First-principles data

According to r2SCAN, Pb₄Ga₄GeS₁₂ (P-42₁c, no. 114) has a valence-band separation E_v1 − E_v2 of 0.00 eV.